1. B4 zinc oxide, P_O center, defect charge -1, concentration 1e20 cm⁻³, carrier-phonon scattering not included: PBEsol (partly with r²SCAN force constants) + T-matrix and Boltzmann transport (remark: the same calculation in r2SCAN missed its lab check on dopants that give free carriers; the change in the bonds probably reaches beyond the atoms calculated) average defect scattering rate of 1.5 THz phonons from mass contrast alone 0.047 ns⁻¹, average defect scattering rate of 2 THz phonons from mass contrast alone 0.16 ns⁻¹, average defect scattering rate of 3 THz phonons from mass contrast alone 1.1 ns⁻¹, average defect scattering rate of 4 THz phonons from mass contrast alone 0.77 ns⁻¹
2. 3C-silicon carbide, Fe_Si center, q = +1, 1 unpaired spin, defect density 1e20 cm⁻³, without phonon-carrier scattering: r²SCAN + T-matrix and Boltzmann transport (remark: this method missed its lab check on dopants that give free carriers; leaves out scattering by the defect's spin or reorientation) average defect scattering rate of 2 THz phonons from mass contrast alone 0.070 ns⁻¹, average defect scattering rate of 3 THz phonons from mass contrast alone 0.42 ns⁻¹, average defect scattering rate of 4 THz phonons from mass contrast alone 1.7 ns⁻¹, average defect scattering rate of 6 THz phonons from mass contrast alone 21 ns⁻¹, average defect scattering rate of 8 THz phonons from mass contrast alone 100 ns⁻¹, average defect scattering rate of 12 THz phonons from mass contrast alone 41 ns⁻¹
3. MgO [Fm-3m], Pb on Mg's site, neutral, 1e20 defects/cm³: r²SCAN + T-matrix and Boltzmann transport (remark: this method missed its lab check) average defect scattering rate of 2 THz phonons from mass contrast alone 15 ns⁻¹, average defect scattering rate of 3 THz phonons from mass contrast alone 680 ns⁻¹, average defect scattering rate of 4 THz phonons from mass contrast alone 150 ns⁻¹, average defect scattering rate of 6 THz phonons from mass contrast alone 45 ns⁻¹, average defect scattering rate of 8 THz phonons from mass contrast alone 27 ns⁻¹, average defect scattering rate of 12 THz phonons from mass contrast alone 22 ns⁻¹
4. corundum-type gallium oxide, P_Ga center, defect charge +2, concentration 1e20 cm⁻³, carrier-phonon scattering not included: r²SCAN + T-matrix and Boltzmann transport (remark: this method missed its lab check on dopants that give free carriers) average defect scattering rate of 1.5 THz phonons from mass contrast alone 0.071 ns⁻¹, average defect scattering rate of 2 THz phonons from mass contrast alone 0.23 ns⁻¹, average defect scattering rate of 3 THz phonons from mass contrast alone 1.3 ns⁻¹, average defect scattering rate of 4 THz phonons from mass contrast alone 6.9 ns⁻¹, average defect scattering rate of 6 THz phonons from mass contrast alone 29 ns⁻¹, average defect scattering rate of 8 THz phonons from mass contrast alone 40 ns⁻¹
5. α-alumina [R3̄c, #167], Gd_Al center, neutral point defects, number density 1·10²⁰ cm⁻³: r²SCAN + T-matrix and Boltzmann transport (remark: this method missed its lab check) average defect scattering rate of 2 THz phonons from mass contrast alone 2.6 ns⁻¹, average defect scattering rate of 3 THz phonons from mass contrast alone 31 ns⁻¹, average defect scattering rate of 4 THz phonons from mass contrast alone 400 ns⁻¹, average defect scattering rate of 6 THz phonons from mass contrast alone 100 ns⁻¹, average defect scattering rate of 8 THz phonons from mass contrast alone 73 ns⁻¹, average defect scattering rate of 12 THz phonons from mass contrast alone 43 ns⁻¹
6. indium gallium zinc oxide (ZnInGaO₄) [R3m, #160], Sc_Zn center, ordered model, q = +1, n_def = 1×10²⁰ cm⁻³, without phonon-carrier scattering: r²SCAN + T-matrix and Boltzmann transport (remark: this method missed its lab check on dopants that give free carriers; the real, disordered material conducts heat much less well) average defect scattering rate of 0.5 THz phonons from mass contrast alone 0.00050 ns⁻¹, average defect scattering rate of 1 THz phonons from mass contrast alone 0.0084 ns⁻¹, average defect scattering rate of 1.5 THz phonons from mass contrast alone 0.046 ns⁻¹, average defect scattering rate of 2 THz phonons from mass contrast alone 0.18 ns⁻¹, average defect scattering rate of 3 THz phonons from mass contrast alone 2.4 ns⁻¹, average defect scattering rate of 4 THz phonons from mass contrast alone 7.6 ns⁻¹
7. boron nitride (BN) [F4̄3m, #216], Fe_B center, charge q = 0, 2S = 5, n_def = 1×10²⁰ cm⁻³: HSE06 (partly with r²SCAN force constants) + T-matrix and Boltzmann transport (remark: the same calculation in r2SCAN missed its lab check; leaves out scattering by the defect's spin or reorientation) average defect scattering rate of 3 THz phonons from mass contrast alone 0.33 ns⁻¹, average defect scattering rate of 4 THz phonons from mass contrast alone 1.2 ns⁻¹, average defect scattering rate of 6 THz phonons from mass contrast alone 11 ns⁻¹, average defect scattering rate of 8 THz phonons from mass contrast alone 100 ns⁻¹, average defect scattering rate of 12 THz phonons from mass contrast alone 170 ns⁻¹, average defect scattering rate of 16 THz phonons from mass contrast alone 71 ns⁻¹
8. zinc-blende GaAs [F-43m], W on Ga's site, charge +1, 2 unpaired electrons, no free-carrier scattering, 1e20 defects/cm³: HSE06 (partly with r²SCAN force constants) + T-matrix and Boltzmann transport (remark: the same calculation in r2SCAN missed its lab check on dopants that give free carriers; leaves out scattering by the defect's spin or reorientation) average defect scattering rate of 0.5 THz phonons from mass contrast alone 0.030 ns⁻¹, average defect scattering rate of 1 THz phonons from mass contrast alone 0.79 ns⁻¹, average defect scattering rate of 1.5 THz phonons from mass contrast alone 14 ns⁻¹, average defect scattering rate of 2 THz phonons from mass contrast alone 66 ns⁻¹, average defect scattering rate of 3 THz phonons from mass contrast alone 23 ns⁻¹, average defect scattering rate of 4 THz phonons from mass contrast alone 6.9 ns⁻¹
9. carbon (C) [Fd3̄m, #227], Nb_C center, charge state +1, off-center Nb, free-carrier scattering neglected, defect concentration 1×10²⁰ cm⁻³: HSE06 (partly with r²SCAN force constants) + T-matrix and Boltzmann transport (remark: the same calculation in r2SCAN missed its lab check on dopants that give free carriers; from a small supercell, whose images affect the defect strongly) average defect scattering rate of 4 THz phonons from mass contrast alone 2.8 ns⁻¹, average defect scattering rate of 6 THz phonons from mass contrast alone 31 ns⁻¹, average defect scattering rate of 8 THz phonons from mass contrast alone 450 ns⁻¹, average defect scattering rate of 12 THz phonons from mass contrast alone 160 ns⁻¹, average defect scattering rate of 16 THz phonons from mass contrast alone 68 ns⁻¹, average defect scattering rate of 24 THz phonons from mass contrast alone 75 ns⁻¹
10. wurtzite aluminum nitride [P6₃mc, #186], Si_Al center, defect charge +1, concentration 1e20 cm⁻³, carrier-phonon scattering not included: HSE06 (partly with r²SCAN force constants) + T-matrix and Boltzmann transport (remark: the same calculation in r2SCAN missed its lab check on dopants that give free carriers) average defect scattering rate of 2 THz phonons from mass contrast alone 0.00020 ns⁻¹, average defect scattering rate of 3 THz phonons from mass contrast alone 0.0010 ns⁻¹, average defect scattering rate of 4 THz phonons from mass contrast alone 0.0036 ns⁻¹, average defect scattering rate of 6 THz phonons from mass contrast alone 0.026 ns⁻¹, average defect scattering rate of 8 THz phonons from mass contrast alone 0.18 ns⁻¹, average defect scattering rate of 12 THz phonons from mass contrast alone 0.26 ns⁻¹
11. zinc-blende aluminum arsenide, P_Al center, defect charge +2, concentration 1e20 cm⁻³, carrier-phonon scattering not included: PBEsol (partly with r²SCAN force constants) + T-matrix and Boltzmann transport (remark: the same calculation in r2SCAN missed its lab check on dopants that give free carriers) average defect scattering rate of 0.5 THz phonons from mass contrast alone 5.7e-05 ns⁻¹, average defect scattering rate of 1 THz phonons from mass contrast alone 0.0011 ns⁻¹, average defect scattering rate of 1.5 THz phonons from mass contrast alone 0.0073 ns⁻¹, average defect scattering rate of 2 THz phonons from mass contrast alone 0.046 ns⁻¹, average defect scattering rate of 3 THz phonons from mass contrast alone 0.27 ns⁻¹, average defect scattering rate of 4 THz phonons from mass contrast alone 0.23 ns⁻¹
12. zinc-blende boron phosphide [F4̄3m, #216], Sn_P center, defect charge -1, concentration 1e20 cm⁻³, carrier-phonon scattering not included: r²SCAN + T-matrix and Boltzmann transport (remark: this method missed its lab check on dopants that give free carriers) average defect scattering rate of 1.5 THz phonons from mass contrast alone 0.32 ns⁻¹, average defect scattering rate of 2 THz phonons from mass contrast alone 1.2 ns⁻¹, average defect scattering rate of 3 THz phonons from mass contrast alone 10 ns⁻¹, average defect scattering rate of 4 THz phonons from mass contrast alone 91 ns⁻¹, average defect scattering rate of 6 THz phonons from mass contrast alone 180 ns⁻¹, average defect scattering rate of 8 THz phonons from mass contrast alone 80 ns⁻¹
13. silicon-I, Cu_Si center, defect charge -1, concentration 1e20 cm⁻³, carrier-phonon scattering not included: r²SCAN + T-matrix and Boltzmann transport (remark: this method missed its lab check on dopants that give free carriers; rough, as its electronic state depends on the k-points; sensitive to a small gap between the defect's levels) average defect scattering rate of 1 THz phonons from mass contrast alone 0.045 ns⁻¹, average defect scattering rate of 1.5 THz phonons from mass contrast alone 0.26 ns⁻¹, average defect scattering rate of 2 THz phonons from mass contrast alone 1.1 ns⁻¹, average defect scattering rate of 3 THz phonons from mass contrast alone 17 ns⁻¹, average defect scattering rate of 4 THz phonons from mass contrast alone 63 ns⁻¹, average defect scattering rate of 6 THz phonons from mass contrast alone 31 ns⁻¹
14. hexagonal gallium nitride, Ru_Ga center, defect charge +1, concentration 1e20 cm⁻³, carrier-phonon scattering not included: PBEsol (partly with r²SCAN force constants) + T-matrix and Boltzmann transport (remark: the same calculation in r2SCAN missed its lab check on dopants that give free carriers; from a small supercell, whose images affect the defect strongly) average defect scattering rate of 1 THz phonons from mass contrast alone 0.010 ns⁻¹, average defect scattering rate of 1.5 THz phonons from mass contrast alone 0.057 ns⁻¹, average defect scattering rate of 2 THz phonons from mass contrast alone 0.21 ns⁻¹, average defect scattering rate of 3 THz phonons from mass contrast alone 1.8 ns⁻¹, average defect scattering rate of 4 THz phonons from mass contrast alone 15 ns⁻¹, average defect scattering rate of 6 THz phonons from mass contrast alone 12 ns⁻¹